With OFR2, we obtain for a neutral Hf vacancy (site 2 of 2) in Hf2ZrN2 [R3m] (35-atom cell) (remark: doubtful: the average over energy may be far from the value at the Fermi level itself, and can even change the other way) a density of electronic states g(E) within roughly 0.4 eV on either side of the Fermi level of 0.526 states/eV per atom.
Calculations on the MgLuAlO4(11-20) surface [R3m] (5.0 Å slab) with r2SCAN+D3(BJ) yield an electron affinity of 1.80 eV.
With PBEsol, we obtain for substitutional zinc on the gallium site in Ca2Mg3Ga [R-3m] (1 in every 4 substituted) a density of electronic states g(E) within roughly 0.4 eV on either side of the Fermi level of 0.617 states/eV per atom.
With r2SCAN, we obtain for the MoGeO2(11-20) surface [R-3m] (5.6 Å slab) a density of electronic states g(E) within roughly 0.2 eV on either side of the Fermi level of 0.265 states/eV per atom.
With r2SCAN+D3(BJ)+SOC, we obtain for HfZr3Se6Te2 [P3m1] a density of electronic states g(E) within roughly 0.4 eV on either side of the Fermi level of 0.169 states/eV per atom.
Calculations on a neutral phosphorus vacancy defect (site 3 of 3) in In4NP3 [P3m1] (32-atom simulation cell) with HSE06 yield a calculated occupied-unoccupied gap of 0.000 eV.
With PBEsol, we obtain for Hf6VAs2 [P-62m] a volume per atom of 18.7 Å^3/atom.
Calculations on Chevrel phase CaMo6Se8 with HSE06 yield a density of electronic states g(E) within roughly 0.4 eV on either side of the Fermi level of 0.298 states/eV per atom.
With AK13, we obtain for Nb2VO6 [C2/m] a magnetic moment per atom of 0.33 Bohr magnetons per atom.
With HSE06, we obtain for the PtAg(010) surface [Pmmn] (9.4 Å slab) a calculated band-gap energy of 0.00 eV.
Calculations on ZnAl2Se2S2 [P-42m] with PBEsol (remark: doubtful) yield an average nearest-neighbor distance ⟨dNN⟩ of 2.342 Å.
Calculations on a neutral phosphorus self-interstitial in InGa6P7 [Imm2] (28-atom simulation cell) with r2SCAN yield a max. displacement of host atoms of 1.168 Å.
With r2SCAN, we obtain for the (11-20) surface of NiTe [R3m] (15.5 Å film) a density of electronic states g(E) within roughly 0.2 eV on either side of the Fermi level of 0.487 states/eV per atom.
Calculations on substitutional titanium on the calcium site in ilmenite-type calcium stannate (1 in every 8 substituted) with r2SCAN yield a length of lattice vector a of 5.490 Å, a cell length c of 15.17 Å, an average distance from the dopant site to its 6 nearest neighbors of 2.247 Å and a volume change per atom of -1.293 %.
With r2SCAN+SOC, we obtain for the Cu2SiSe4(101) surface [I-42m] (18.9 Å slab) a density of electronic states g(E) within roughly 0.2 eV on either side of the Fermi level of 0.736 states/eV per atom.
Calculations on Hf5ZrAl2C2 [Amm2] with PBEsol yield a ΔEf of -0.63 eV/atom.